DFT results

We ran WC on HfWO5 (Pc) and found that its calculated band gap is 0.89 eV.